Relaxed structures from a DFT study of these cases:
- tricarbonyl(trimethylenemethane)ruthenium adsorbed on a full inhibitor layer of phenylphosphonic acid (bound by PhPO3H2 → PC6H6O3* + ½ H2; 1.9 per nm²) on bare Ru(0001)
- the reaction [C6H6O3P]* + Ru(tmm)(CO)3 → [C6H6O3P]Ru(tmm)(CO)2* + CO (Ru(tmm)(CO)3 = tricarbonyl(trimethylenemethane)ruthenium) at a full inhibitor layer of phenylphosphonic acid (bound by PhPO3H2 → PC6H6O3* + ½ H2; 1.9 per nm²) on bare Ru(0001)
- the reaction Ru(tmm)(CO)3 → Ru(tmm)(CO)2* + CO* (Ru(tmm)(CO)3 = tricarbonyl(trimethylenemethane)ruthenium) at a full inhibitor layer of phenylphosphonic acid (bound by PhPO3H2 → PC6H6O3* + ½ H2; 1.9 per nm²) on bare Ru(0001)
- the reaction Ru(tmm)(CO)3 → C7H5O3Ru* + H* (by C-H scission; Ru(tmm)(CO)3 = tricarbonyl(trimethylenemethane)ruthenium) at a full inhibitor layer of phenylphosphonic acid (bound by PhPO3H2 → PC6H6O3* + ½ H2; 1.9 per nm²) on bare Ru(0001)
- tricarbonyl(trimethylenemethane)ruthenium adsorbed on a full inhibitor layer of phenylphosphonic acid (bound by PhPO3H2 → PC6H6O3* + ½ H2; 1.9 per nm²), less one molecule per cell, on bare Ru(0001)
- the reaction Ru(tmm)(CO)3 → Ru(tmm)(CO)2* + CO* (Ru(tmm)(CO)3 = tricarbonyl(trimethylenemethane)ruthenium) at a full inhibitor layer of phenylphosphonic acid (bound by PhPO3H2 → PC6H6O3* + ½ H2; 1.9 per nm²), less one molecule per cell, on bare Ru(0001)

They can include metastable forms and reference structures, such as a clean host or a free molecule. Learned potentials proposed many of the starting structures, and made any amorphous part.

A slab (C25H24O12P3Ru101), relaxed in r2SCAN+rVV10 with the first 50 atoms held:
165
Lattice="13.485 0 0 -6.7425 11.6784 0 0 0 30" pbc="T T F"
Ru 0 1.557 6
Ru 2.697 1.557 6
Ru 5.394 1.557 6
Ru 8.091 1.557 6
Ru 10.788 1.557 6
Ru -1.349 3.893 6
Ru 1.348 3.893 6
Ru 4.045 3.893 6
Ru 6.742 3.893 6
Ru 9.439 3.893 6
Ru -2.697 6.229 6
Ru 0 6.229 6
Ru 2.697 6.229 6
Ru 5.394 6.229 6
Ru 8.091 6.229 6
Ru -4.046 8.564 6
Ru -1.349 8.564 6
Ru 1.348 8.564 6
Ru 4.045 8.564 6
Ru 6.742 8.564 6
Ru -5.394 10.9 6
Ru -2.697 10.9 6
Ru 0 10.9 6
Ru 2.697 10.9 6
Ru 5.394 10.9 6
Ru 1.348 0.779 8.126
Ru 4.045 0.779 8.126
Ru 6.742 0.779 8.126
Ru 9.439 0.779 8.126
Ru 12.136 0.779 8.126
Ru 0 3.114 8.126
Ru 2.697 3.114 8.126
Ru 5.394 3.114 8.126
Ru 8.091 3.114 8.126
Ru 10.788 3.114 8.126
Ru -1.349 5.45 8.126
Ru 1.348 5.45 8.126
Ru 4.045 5.45 8.126
Ru 6.742 5.45 8.126
Ru 9.439 5.45 8.126
Ru -2.697 7.786 8.126
Ru 0 7.786 8.126
Ru 2.697 7.786 8.126
Ru 5.394 7.786 8.126
Ru 8.091 7.786 8.126
Ru -4.046 10.121 8.126
Ru -1.349 10.121 8.126
Ru 1.348 10.121 8.126
Ru 4.045 10.121 8.126
Ru 6.742 10.121 8.126
Ru 10.798 1.538 10.245
Ru 0.01 1.572 10.238
Ru 2.696 1.556 10.244
Ru 6.737 3.888 10.245
Ru 2.722 6.225 10.244
Ru 5.393 6.241 10.23
Ru 8.105 6.229 10.245
Ru -4.033 8.563 10.241
Ru 4.047 8.561 10.244
Ru 6.749 8.564 10.233
Ru -5.404 10.908 10.249
Ru 0 10.891 10.229
Ru 2.691 10.897 10.234
Ru 5.399 10.904 10.233
Ru 5.395 1.546 10.265
Ru 8.091 1.54 10.26
Ru -1.346 3.891 10.272
Ru 1.371 3.902 10.252
Ru 4.05 3.901 10.259
Ru 9.434 3.884 10.266
Ru -2.694 6.214 10.259
Ru -0.006 6.217 10.255
Ru -1.345 8.556 10.265
Ru 1.345 8.566 10.254
Ru -2.705 10.905 10.259
Ru 9.519 0.735 12.338
Ru 4.031 0.799 12.287
Ru 5.39 3.105 12.269
Ru 8.048 3.146 12.347
Ru 10.792 3.075 12.286
Ru -1.353 5.434 12.322
Ru 9.452 5.408 12.307
Ru 1.371 5.535 12.277
Ru 6.762 5.46 12.284
Ru -2.736 7.742 12.294
Ru 0.003 7.777 12.28
Ru 2.738 7.812 12.254
Ru 8.079 7.794 12.265
Ru -4.108 10.091 12.29
Ru 4.06 10.127 12.275
Ru 6.709 10.157 12.257
Ru 1.358 0.745 12.363
Ru 6.695 0.728 12.351
Ru 12.133 0.768 12.364
Ru 0.009 3.147 12.368
Ru 2.765 3.13 12.402
Ru 4.096 5.484 12.367
Ru 5.382 7.87 12.403
Ru -1.416 10.086 12.37
Ru 1.364 10.104 12.367
H 8.119 1.514 13.102
C 10.822 1.336 13.88
H 10.712 2.471 14.115
O 1.208 6.246 14.337
C 6.989 7.054 14.32
C 0.58 1.183 14.432
O 9.395 5.274 14.405
O -1.234 5.396 14.444
C 6.745 5.627 14.417
O -2.905 7.668 14.399
C -0.35 9.139 14.355
O -4.268 9.851 14.41
C -1.466 11.341 14.441
C 6.545 0.334 14.491
C 1.991 1.022 14.455
C 2.846 2.194 14.476
C -0.007 2.508 14.472
O 7.857 3.194 14.51
C 2.277 3.489 14.485
C 0.83 3.643 14.457
C 5.371 5.169 14.46
C 4.293 6.105 14.492
H 8.011 7.387 14.544
C 4.584 7.529 14.485
C 5.928 7.997 14.51
C 0.935 9.776 14.503
C -1.554 9.917 14.499
C 0.984 11.189 14.523
H -0.431 8.078 14.599
H 4.387 0.217 14.717
H 4.676 10.428 14.692
H 2.371 0.084 14.832
H -0.035 0.357 14.775
H 5.194 4.149 14.796
H 3.802 8.191 14.843
H 6.609 1.318 14.947
H 3.849 2.097 14.879
H -1.002 2.617 14.87
H 2.848 4.282 14.934
P 8.126 4.626 14.921
P 0.2 5.247 14.907
H 3.347 5.85 14.947
H 6.176 8.988 14.876
P -3.063 9.073 14.923
H 1.749 9.194 14.919
H 1.886 11.668 14.852
C 10.578 0.691 15.162
C 4.119 10.982 15.456
H 3.349 10.402 15.957
H 9.938 2.463 16.242
C 10.046 1.385 16.309
O 8.218 4.622 16.517
O 0.307 5.442 16.474
O -3.197 9.006 16.503
H 8.852 5.277 16.831
H -3.94 9.536 16.829
Ru 11.958 0.489 16.948
H 9.243 0.906 16.863
H -0.184 4.798 17.007
C 6.853 11.193 17.069
O -5.66 10.582 17.216
C -0.904 2.145 17.639
O -0.634 3.202 18.027
C 4.403 11.429 18.481
O 3.921 11.028 19.442

A slab (C25H24O12P3Ru101), relaxed in r2SCAN+rVV10 with the first 50 atoms held:
165
Lattice="13.485 0 0 -6.7425 11.6784 0 0 0 30" pbc="T T F"
Ru 0 1.557 6
Ru 2.697 1.557 6
Ru 5.394 1.557 6
Ru 8.091 1.557 6
Ru 10.788 1.557 6
Ru -1.349 3.893 6
Ru 1.348 3.893 6
Ru 4.045 3.893 6
Ru 6.742 3.893 6
Ru 9.439 3.893 6
Ru -2.697 6.229 6
Ru 0 6.229 6
Ru 2.697 6.229 6
Ru 5.394 6.229 6
Ru 8.091 6.229 6
Ru -4.046 8.564 6
Ru -1.349 8.564 6
Ru 1.348 8.564 6
Ru 4.045 8.564 6
Ru 6.742 8.564 6
Ru -5.394 10.9 6
Ru -2.697 10.9 6
Ru 0 10.9 6
Ru 2.697 10.9 6
Ru 5.394 10.9 6
Ru 1.348 0.779 8.126
Ru 4.045 0.779 8.126
Ru 6.742 0.779 8.126
Ru 9.439 0.779 8.126
Ru 12.136 0.779 8.126
Ru 0 3.114 8.126
Ru 2.697 3.114 8.126
Ru 5.394 3.114 8.126
Ru 8.091 3.114 8.126
Ru 10.788 3.114 8.126
Ru -1.349 5.45 8.126
Ru 1.348 5.45 8.126
Ru 4.045 5.45 8.126
Ru 6.742 5.45 8.126
Ru 9.439 5.45 8.126
Ru -2.697 7.786 8.126
Ru 0 7.786 8.126
Ru 2.697 7.786 8.126
Ru 5.394 7.786 8.126
Ru 8.091 7.786 8.126
Ru -4.046 10.121 8.126
Ru -1.349 10.121 8.126
Ru 1.348 10.121 8.126
Ru 4.045 10.121 8.126
Ru 6.742 10.121 8.126
Ru -0.002 1.554 10.219
Ru 1.359 3.898 10.245
Ru 6.742 3.881 10.242
Ru 5.391 6.232 10.218
Ru 4.038 8.563 10.246
Ru -2.709 10.905 10.244
Ru 0.006 10.899 10.217
Ru 2.7 10.909 10.246
Ru 5.401 10.895 10.248
Ru 8.096 1.545 10.255
Ru 2.693 1.56 10.263
Ru 5.395 1.552 10.263
Ru 10.787 1.562 10.267
Ru -1.358 3.895 10.255
Ru 4.053 3.894 10.263
Ru 9.436 3.898 10.268
Ru -2.698 6.227 10.266
Ru 0.001 6.223 10.265
Ru 2.705 6.235 10.258
Ru 8.102 6.236 10.258
Ru -4.039 8.567 10.267
Ru -1.344 8.553 10.255
Ru 1.346 8.561 10.266
Ru 6.751 8.561 10.267
Ru -5.403 10.902 10.257
Ru 1.368 0.773 12.336
Ru 4.05 0.811 12.297
Ru 6.74 0.792 12.327
Ru 9.452 0.754 12.292
Ru 0.005 3.136 12.301
Ru 2.726 3.092 12.298
Ru 5.365 3.101 12.298
Ru 8.106 3.088 12.314
Ru 10.772 3.094 12.292
Ru 4.034 5.437 12.338
Ru 6.764 5.434 12.294
Ru 9.46 5.442 12.324
Ru -1.347 5.464 12.31
Ru 1.36 5.472 12.323
Ru -2.707 7.777 12.313
Ru 0.03 7.779 12.291
Ru 2.716 7.803 12.292
Ru 8.087 7.811 12.295
Ru -4.068 10.121 12.325
Ru -1.366 10.111 12.292
Ru 4.049 10.12 12.273
Ru 6.722 10.126 12.292
Ru 12.108 0.759 12.358
Ru 5.396 7.823 12.354
Ru 1.387 10.102 12.363
C 1.251 2.363 14.348
C 5.452 4.758 14.347
C 6.677 6.922 14.332
C -1.301 11.57 14.345
C 0.056 0.204 14.445
C -1.23 2.318 14.374
C 0 3.085 14.421
O -1.295 5.448 14.407
C 6.712 5.471 14.406
C 4.203 6.885 14.447
O -2.711 7.839 14.423
C -0.044 9.429 14.355
C -1.317 10.126 14.407
C 1.171 11.581 14.44
C 6.672 0.623 14.463
C 1.291 0.932 14.475
C 12.274 0.883 14.499
O 8.096 3.159 14.462
O 1.278 5.446 14.457
O 9.405 5.409 14.479
C 4.202 5.452 14.481
C 5.431 7.635 14.487
O -4.007 10.077 14.471
C 1.199 10.145 14.5
H 4.517 0.414 14.612
H 2.161 2.914 14.609
H 5.464 3.691 14.601
H 7.601 7.45 14.603
H -0.05 8.365 14.622
H 8.806 0.455 14.738
H 11.333 2.841 14.651
H 3.28 7.381 14.75
H 6.843 10.835 14.746
H 6.675 1.632 14.849
H 2.163 0.442 14.886
P 8.192 4.617 14.875
P -0.023 4.795 14.91
H 3.333 4.952 14.886
H 5.438 8.618 14.943
P -2.797 9.27 14.908
H 11.426 0.381 14.952
H 2.047 9.649 14.959
O 8.215 4.525 16.507
O -0.052 4.805 16.497
O -2.848 9.272 16.5
H 7.616 3.82 16.814
H 6.889 7.487 16.843
H -0.654 5.48 16.851
H -2.386 8.505 16.872
C 6.003 2.615 17.254
O 5.051 2.044 17.423
H 8.275 8.56 17.419
O -1.934 6.714 17.506
C 7.642 7.698 17.593
C -3.015 6.32 17.711
Ru 8.764 5.844 18.241
H 5.897 5.814 18.328
C 7.405 7.249 18.922
C 6.669 6.035 19.06
C 9.324 4.426 19.355
H -4.266 8.183 19.675
C 8.559 7.33 19.785
H 6.529 5.615 20.048
O 9.664 3.637 20.118
H 8.485 6.928 20.788

A slab (C24H24O11P3Ru101), relaxed in r2SCAN+rVV10 with the first 50 atoms held:
163
Lattice="13.485 0 0 -6.7425 11.6784 0 0 0 30" pbc="T T F"
Ru 0 1.557 6
Ru 2.697 1.557 6
Ru 5.394 1.557 6
Ru 8.091 1.557 6
Ru 10.788 1.557 6
Ru -1.349 3.893 6
Ru 1.348 3.893 6
Ru 4.045 3.893 6
Ru 6.742 3.893 6
Ru 9.439 3.893 6
Ru -2.697 6.229 6
Ru 0 6.229 6
Ru 2.697 6.229 6
Ru 5.394 6.229 6
Ru 8.091 6.229 6
Ru -4.046 8.564 6
Ru -1.349 8.564 6
Ru 1.348 8.564 6
Ru 4.045 8.564 6
Ru 6.742 8.564 6
Ru -5.394 10.9 6
Ru -2.697 10.9 6
Ru 0 10.9 6
Ru 2.697 10.9 6
Ru 5.394 10.9 6
Ru 1.348 0.779 8.126
Ru 4.045 0.779 8.126
Ru 6.742 0.779 8.126
Ru 9.439 0.779 8.126
Ru 12.136 0.779 8.126
Ru 0 3.114 8.126
Ru 2.697 3.114 8.126
Ru 5.394 3.114 8.126
Ru 8.091 3.114 8.126
Ru 10.788 3.114 8.126
Ru -1.349 5.45 8.126
Ru 1.348 5.45 8.126
Ru 4.045 5.45 8.126
Ru 6.742 5.45 8.126
Ru 9.439 5.45 8.126
Ru -2.697 7.786 8.126
Ru 0 7.786 8.126
Ru 2.697 7.786 8.126
Ru 5.394 7.786 8.126
Ru 8.091 7.786 8.126
Ru -4.046 10.121 8.126
Ru -1.349 10.121 8.126
Ru 1.348 10.121 8.126
Ru 4.045 10.121 8.126
Ru 6.742 10.121 8.126
Ru -0.003 1.553 10.217
Ru 1.359 3.898 10.243
Ru 6.743 3.878 10.242
Ru 5.39 6.233 10.216
Ru 4.04 8.562 10.247
Ru -2.708 10.905 10.245
Ru 0.005 10.901 10.219
Ru 2.701 10.909 10.246
Ru 5.4 10.893 10.246
Ru 8.095 1.546 10.259
Ru 2.693 1.56 10.262
Ru 5.396 1.551 10.265
Ru 10.787 1.562 10.269
Ru -1.359 3.896 10.255
Ru 4.054 3.893 10.263
Ru 9.436 3.897 10.271
Ru -2.698 6.225 10.267
Ru -0.001 6.222 10.265
Ru 2.706 6.235 10.256
Ru 8.103 6.236 10.256
Ru -4.038 8.567 10.266
Ru -1.343 8.554 10.255
Ru 1.347 8.56 10.266
Ru 6.751 8.56 10.267
Ru -5.403 10.902 10.255
Ru 1.369 0.772 12.334
Ru 4.051 0.808 12.298
Ru 6.742 0.792 12.337
Ru 9.453 0.756 12.294
Ru 0.006 3.135 12.297
Ru 2.725 3.09 12.296
Ru 5.365 3.1 12.299
Ru 8.106 3.091 12.326
Ru 10.771 3.095 12.294
Ru 4.032 5.434 12.339
Ru 6.76 5.437 12.28
Ru 9.456 5.444 12.327
Ru -1.348 5.461 12.316
Ru 1.358 5.472 12.316
Ru -2.707 7.776 12.31
Ru 0.029 7.779 12.29
Ru 2.716 7.802 12.293
Ru 8.087 7.812 12.291
Ru -4.068 10.12 12.321
Ru -1.366 10.109 12.301
Ru 4.047 10.121 12.274
Ru 6.722 10.125 12.29
Ru 12.11 0.758 12.355
Ru 5.4 7.823 12.361
Ru 1.386 10.101 12.356
C 1.254 2.347 14.346
C 5.426 4.762 14.335
C -1.332 11.573 14.349
C 0.043 0.198 14.443
C -1.227 2.317 14.36
C 0.007 3.075 14.417
O -1.292 5.433 14.426
O 1.277 5.455 14.442
C 6.678 5.492 14.389
C 4.156 6.876 14.44
C 6.628 6.945 14.359
O -2.712 7.832 14.411
C -0.062 9.444 14.355
C -1.338 10.129 14.417
C 6.634 0.638 14.477
C 1.283 0.917 14.473
C 12.265 0.884 14.493
O 8.082 3.184 14.498
C 4.171 5.443 14.48
O 9.382 5.438 14.493
C 5.376 7.639 14.501
O -4.024 10.062 14.461
C 1.179 10.17 14.492
C 1.136 11.608 14.451
H 4.48 0.41 14.611
H 11.339 2.847 14.634
H 2.167 2.893 14.609
H 5.451 3.697 14.594
H 7.542 7.478 14.644
H -0.058 8.379 14.621
H 3.224 7.36 14.735
H 6.822 10.828 14.742
H 8.768 0.485 14.753
H 2.15 0.42 14.886
H 6.621 1.643 14.874
P 8.159 4.653 14.864
P -0.01 4.781 14.904
H 3.307 4.931 14.879
P -2.816 9.258 14.91
H 11.414 0.395 14.952
H 5.362 8.622 14.957
H 2.027 9.681 14.957
O 8.114 4.664 16.519
O 0.004 4.758 16.494
O -2.89 9.235 16.497
H 7.481 4 16.82
H -0.38 5.561 16.875
H -2.479 8.436 16.863
O 11.292 2.22 17.356
O -1.841 6.768 17.463
C 10.653 3.148 17.589
C -2.65 5.944 17.637
Ru 9.646 4.635 18.18
H 7.2 3.549 19.244
H 7.376 6.032 19.188
C 8.244 3.513 19.541
C 8.4 5.935 19.533
H 8.887 6.849 19.848
H 8.607 2.548 19.873
C 8.836 4.695 20.079
C 10.269 4.6 20.238
H 10.69 3.655 20.562
H -2.675 5.481 20.561

A slab (C19H18O9P2Ru101), relaxed in r2SCAN+rVV10 with the first 50 atoms held:
149
Lattice="13.485 0 0 -6.7425 11.6784 0 0 0 22.5" pbc="T T F"
Ru 0 1.557 6
Ru 2.697 1.557 6
Ru 5.394 1.557 6
Ru 8.091 1.557 6
Ru 10.788 1.557 6
Ru -1.349 3.893 6
Ru 1.348 3.893 6
Ru 4.045 3.893 6
Ru 6.742 3.893 6
Ru 9.439 3.893 6
Ru -2.697 6.229 6
Ru 0 6.229 6
Ru 2.697 6.229 6
Ru 5.394 6.229 6
Ru 8.091 6.229 6
Ru -4.046 8.564 6
Ru -1.349 8.564 6
Ru 1.348 8.564 6
Ru 4.045 8.564 6
Ru 6.742 8.564 6
Ru -5.394 10.9 6
Ru -2.697 10.9 6
Ru 0 10.9 6
Ru 2.697 10.9 6
Ru 5.394 10.9 6
Ru 1.348 0.779 8.126
Ru 4.045 0.779 8.126
Ru 6.742 0.779 8.126
Ru 9.439 0.779 8.126
Ru 12.136 0.779 8.126
Ru 0 3.114 8.126
Ru 2.697 3.114 8.126
Ru 5.394 3.114 8.126
Ru 8.091 3.114 8.126
Ru 10.788 3.114 8.126
Ru -1.349 5.45 8.126
Ru 1.348 5.45 8.126
Ru 4.045 5.45 8.126
Ru 6.742 5.45 8.126
Ru 9.439 5.45 8.126
Ru -2.697 7.786 8.126
Ru 0 7.786 8.126
Ru 2.697 7.786 8.126
Ru 5.394 7.786 8.126
Ru 8.091 7.786 8.126
Ru -4.046 10.121 8.126
Ru -1.349 10.121 8.126
Ru 1.348 10.121 8.126
Ru 4.045 10.121 8.126
Ru 6.742 10.121 8.126
Ru -0.004 1.554 10.22
Ru -1.354 3.893 10.248
Ru 1.358 3.902 10.249
Ru 6.744 3.881 10.233
Ru 5.394 6.22 10.211
Ru 8.086 6.235 10.244
Ru -1.34 8.559 10.247
Ru 4.018 8.569 10.224
Ru 6.751 8.57 10.244
Ru -2.705 10.908 10.249
Ru 0.007 10.907 10.221
Ru 8.09 1.548 10.259
Ru 2.697 1.56 10.262
Ru 5.394 1.552 10.274
Ru 10.787 1.559 10.269
Ru 4.05 3.92 10.266
Ru 9.439 3.888 10.253
Ru -2.697 6.228 10.261
Ru 0.002 6.224 10.264
Ru 2.72 6.237 10.259
Ru -4.048 8.56 10.272
Ru 1.342 8.558 10.263
Ru -5.403 10.9 10.257
Ru 2.698 10.91 10.255
Ru 5.398 10.897 10.257
Ru 1.364 0.773 12.331
Ru 4.047 0.794 12.298
Ru 9.43 0.8 12.305
Ru 12.107 0.769 12.346
Ru 0.009 3.129 12.298
Ru 2.72 3.1 12.273
Ru 5.374 3.143 12.328
Ru 8.112 3.103 12.277
Ru 10.739 3.095 12.297
Ru 6.745 5.44 12.317
Ru 9.468 5.414 12.297
Ru -1.348 5.456 12.308
Ru 1.37 5.474 12.33
Ru -2.687 7.785 12.305
Ru 0.027 7.777 12.293
Ru 2.716 7.766 12.277
Ru 5.378 7.827 12.314
Ru -4.055 10.121 12.321
Ru -1.355 10.114 12.295
Ru 1.379 10.099 12.349
Ru 4.034 10.114 12.304
Ru 6.762 10.119 12.291
Ru 6.743 0.806 12.36
Ru 4.098 5.42 12.398
Ru 8.067 7.809 12.391
C 8.057 6.245 13.788
C 5.109 8.57 14.11
H 4.945 3.413 14.334
C 4.42 4.414 14.32
C -0.013 0.163 14.432
C -1.273 2.291 14.369
C 1.202 2.308 14.376
C -0.037 3.048 14.423
O -1.316 5.418 14.41
O 9.01 5.662 14.363
O -2.659 7.864 14.399
C -0.004 9.422 14.355
O -3.961 10.088 14.439
C -1.259 10.147 14.424
C 1.261 11.539 14.444
C -1.209 11.596 14.389
C 6.782 0.619 14.503
C 1.228 0.881 14.479
C 12.216 0.857 14.491
O 1.282 5.387 14.477
C 1.255 10.104 14.491
H 11.291 2.823 14.631
H 3.388 4.23 14.627
Ru 6.259 6.951 14.643
H -0.031 8.357 14.615
O 4.481 9.505 14.575
H 8.922 0.372 14.739
H 4.624 0.455 14.673
H 2.109 2.84 14.657
H 6.754 10.794 14.732
H 11.359 0.347 14.914
H 2.097 0.378 14.882
H 6.799 1.611 14.941
P -0.038 4.765 14.905
P -2.745 9.292 14.9
H 2.109 9.582 14.908
H 6.999 4.279 15.381
C 5.061 5.254 15.362
H 3.478 6.719 15.426
C 6.393 5.065 15.819
C 4.443 6.444 15.839
C 7.175 7.84 15.99
O -0.089 4.82 16.501
O -2.756 9.283 16.491
H -0.868 5.303 16.8
H 6.644 5.338 16.837
O 7.847 8.384 16.761
H -3.616 8.992 16.831
H 4.637 6.766 16.854

A slab (C19H18O9P2Ru101), relaxed in r2SCAN+rVV10 with the first 50 atoms held:
149
Lattice="13.485 0 0 -6.7425 11.6784 0 0 0 22.5" pbc="T T F"
Ru 0 1.557 6
Ru 2.697 1.557 6
Ru 5.394 1.557 6
Ru 8.091 1.557 6
Ru 10.788 1.557 6
Ru -1.349 3.893 6
Ru 1.348 3.893 6
Ru 4.045 3.893 6
Ru 6.742 3.893 6
Ru 9.439 3.893 6
Ru -2.697 6.229 6
Ru 0 6.229 6
Ru 2.697 6.229 6
Ru 5.394 6.229 6
Ru 8.091 6.229 6
Ru -4.046 8.564 6
Ru -1.349 8.564 6
Ru 1.348 8.564 6
Ru 4.045 8.564 6
Ru 6.742 8.564 6
Ru -5.394 10.9 6
Ru -2.697 10.9 6
Ru 0 10.9 6
Ru 2.697 10.9 6
Ru 5.394 10.9 6
Ru 1.348 0.779 8.126
Ru 4.045 0.779 8.126
Ru 6.742 0.779 8.126
Ru 9.439 0.779 8.126
Ru 12.136 0.779 8.126
Ru 0 3.114 8.126
Ru 2.697 3.114 8.126
Ru 5.394 3.114 8.126
Ru 8.091 3.114 8.126
Ru 10.788 3.114 8.126
Ru -1.349 5.45 8.126
Ru 1.348 5.45 8.126
Ru 4.045 5.45 8.126
Ru 6.742 5.45 8.126
Ru 9.439 5.45 8.126
Ru -2.697 7.786 8.126
Ru 0 7.786 8.126
Ru 2.697 7.786 8.126
Ru 5.394 7.786 8.126
Ru 8.091 7.786 8.126
Ru -4.046 10.121 8.126
Ru -1.349 10.121 8.126
Ru 1.348 10.121 8.126
Ru 4.045 10.121 8.126
Ru 6.742 10.121 8.126
Ru -0.004 1.548 10.221
Ru 4.036 3.885 10.228
Ru 6.737 3.901 10.242
Ru 2.69 6.239 10.239
Ru 5.407 6.212 10.237
Ru 8.089 6.228 10.211
Ru -1.341 8.551 10.244
Ru 4.036 8.573 10.243
Ru 0.008 10.908 10.225
Ru 2.696 10.903 10.235
Ru 2.7 1.568 10.263
Ru 5.396 1.573 10.262
Ru 8.075 1.554 10.254
Ru 10.785 1.558 10.27
Ru -1.362 3.887 10.252
Ru 1.361 3.892 10.254
Ru 9.434 3.892 10.266
Ru -2.699 6.22 10.258
Ru -0.01 6.221 10.259
Ru -4.043 8.574 10.264
Ru 1.341 8.567 10.262
Ru 6.745 8.569 10.259
Ru -5.401 10.898 10.255
Ru -2.71 10.908 10.257
Ru 5.402 10.901 10.262
Ru 1.374 0.765 12.343
Ru 4.044 0.783 12.284
Ru 6.749 0.782 12.349
Ru 9.432 0.775 12.299
Ru 12.112 0.764 12.349
Ru 0.009 3.122 12.289
Ru 2.698 3.108 12.294
Ru 8.102 3.09 12.292
Ru 10.716 3.1 12.3
Ru -1.372 5.44 12.322
Ru 9.421 5.416 12.297
Ru 1.343 5.461 12.303
Ru 4.064 5.454 12.319
Ru -2.693 7.765 12.293
Ru 0.006 7.78 12.288
Ru 2.715 7.803 12.292
Ru 5.405 7.837 12.279
Ru 8.067 7.777 12.298
Ru -4.044 10.117 12.336
Ru -1.354 10.106 12.289
Ru 4.08 10.107 12.278
Ru 6.722 10.084 12.3
Ru 6.792 5.446 12.414
Ru 1.399 10.106 12.384
Ru 5.352 3.163 12.58
C 8.1 6.239 14.038
C 3.875 6.53 14.028
H 9.122 5.776 14.236
H 8.295 7.365 14.16
C 4.836 2.771 14.327
C 0.148 0.166 14.444
C -1.201 2.241 14.385
C 1.276 2.354 14.364
C 0.005 3.041 14.415
O 1.252 5.419 14.415
O -2.698 7.762 14.4
C 0.061 9.251 14.351
C -1.194 9.983 14.411
C -1.135 11.419 14.384
C 6.854 0.45 14.478
C 12.342 0.809 14.491
C 1.355 0.928 14.495
O -1.343 5.359 14.457
O 3.177 7.428 14.465
C 1.315 9.935 14.524
O -3.886 10.065 14.482
C 1.333 11.361 14.452
H 2.163 2.931 14.636
Ru 5.248 5.216 14.632
H 0.041 8.179 14.597
H 4.706 0.267 14.681
H 11.349 2.738 14.658
H 6.955 10.794 14.732
H 8.991 0.196 14.751
H 11.513 0.276 14.942
H 2.251 0.468 14.888
P -0.028 4.757 14.903
P -2.716 9.194 14.902
H 2.167 9.392 14.911
H 6.867 1.416 14.966
C 7.238 5.903 15.199
H 6.214 7.814 15.215
O 4.459 2.243 15.313
H 7.707 3.799 15.29
C 7.123 4.599 15.738
C 6.259 6.832 15.68
C 4.094 4.896 16.068
O -0.008 4.844 16.496
O -2.776 9.131 16.497
H 6 6.808 16.731
H 6.856 4.479 16.78
H 0.899 4.849 16.832
H -2.468 8.279 16.825
O 3.293 4.734 16.884
